DFT results

H at an interstitial site in low-density amorphous InGaZnO₄, ρ = 5.53 g cm⁻³, 168-atom sample no. 3 / HSE06 + transition-state theory with r²SCAN prefactors (remark: a learned potential made the glass; the activation energy is too high, to judge by measurements; the highest saddle's energy is only estimated) / activation energy of the defect's diffusivity (charge +1, 100 to 400 °C) 1.22 eV / log10 of the diffusivity's Arrhenius prefactor in cm²/s (charge +1, 100 to 400 °C) -2.7